Ga-Zn-O in the amorphous phase (Ga:Zn at. ratio 2:1), O atom (bonded to 2 Ga and 1 Zn; 3.41 Å from the defect) at an O vacancy (charge +2; the missing O was bonded to 2 Ga and 1 Zn; nearest metals Zn at 1.7 Å, Ga at 2.2 Å, Ga at 2.6 Å, Ga at 3.1 Å and Zn at 3.1 Å)
functional: r2SCAN meta-GGA
remark: not checked against measurements; a learned potential made the glass; includes a lasting rearrangement of the glass; without the cell's charged background, about 0.2 eV higher per unit of positive charge; with the core hole its sign may differ
initial-state O 1s binding-energy shift (relative to its element's mean in the defect-free film): -0.15 eV
initial-state O 1s binding-energy shift (relative to the same atom without the defect): 0.26 eV

amorphous InGaZnO4 (cooled at 270 K/ps), O atom (neighbours Ga at 1.90 Å (which has 4 O), Ga at 1.91 Å (4 O), Zn at 2.11 Å (5 O), In at 2.27 Å (5 O)), defect-free, quenched sample 7, 1 eV broadening, energy scale calibrated to ZnO's measured peak
functional: r2SCAN with a full core hole
remark: such values missed their lab check; a learned potential made the glass
onset of the O K-edge absorption (where the cross-section reaches 0.25 Mb): 532.55 eV
centroid of the O K-edge absorption (over 528 to 548 eV): 538.60 eV
peak energy of the O K-edge absorption (1st of 3 peaks): 535.1 eV
peak energy of the O K-edge absorption (2nd of 3 peaks): 536.9 eV
peak energy of the O K-edge absorption (3rd of 3 peaks): 538.7 eV

(0001) face of bare titanium, ordered monolayer of the amine C12H27N (R-NH2 → RNH2*, R = dodecyl), grafting density 4.49 molecules/nm², 1 per simulation cell
functional: rev-vdW-DF2
remark: r2SCAN+rVV10's magnetism here may be an artefact; without spin, though the layer may be magnetic
number of gauche bonds in the tails: 0 per cell
mean number of bonds to the surface: 1 per molecule
bond length from the molecule's N to the surface's Ti: 2.23 Å

the reaction cyclo[CH(SiH)CHCHCHCH]* → (Cp)* + SiH* on Si/Ti-terminated Ti5Si3(0001)
functional: RPBE//rev-vdW-DF2
remark: not checked against measurements; the program warned about an electronic state
reaction energy (each species adsorbed separately): -1.15 eV

Al2 As1 Sb1 in P-4m2, Ar interstitial, chemically ordered alloy, elemental reservoirs (Δμ_i = 0 for all species)
functional: rev-vdW-DF2 with HSE06 band edges
remark: a lower state may be missing; not checked against measurements
formation energy with Fermi level in mid gap: 3.44 eV
most stable charge with Fermi level in mid gap: 0.00 e

O on N's site with added H near the interface of Al2SiO5 on GaN(0001), distance from interface 1 4.1 Å, within GaN, (0001) Ga-face in contact with Al2SiO5
functional: r2SCAN meta-GGA
remark: one site in one model; not checked against measurements
binding energy (positive if bound) relative to interstitial H 5.1 Å into the GaN (Fermi level at the CBM of GaN): 1.02 eV

amorphous multicomponent oxide with In, Ga and Zn cations in a mole ratio of 1:2:1, Zn atom (with a share of the trapped electrons; neighbours O at 1.97, 2.11 and 2.15 Å; nearest metal Ga at 2.58 Å; 1.71 Å from the defect) at an O vacancy holding one H (charge -1; as H on metal; the missing O was bonded to 1 In, 1 Ga and 1 Zn; nearest metals Ga at 1.6 Å, Zn at 1.7 Å, In at 2.5 Å, Zn at 3.2 Å and Ga at 3.2 Å)
functional: r2SCAN ΔSCF
remark: not checked against measurements; a learned potential made the glass; metals trap two of the electrons, and in HSE06 such forms are almost never as stable as charge +1; without the cell's charged background, about 0.2 eV higher per unit of positive charge
core-level Zn 2p binding-energy shift (relative to its element's mean in the defect-free film): -0.19 eV

Li+Al co-substituted rocksalt ZnO (cation-site fractions: 8.33% Li, 8.33% Al), zero stress, one Zn40Li4Al4O48 special quasirandom structure (SQS)
functional: r2SCAN meta-GGA
remark: not checked against measurements
lattice constant a: 4.233 Å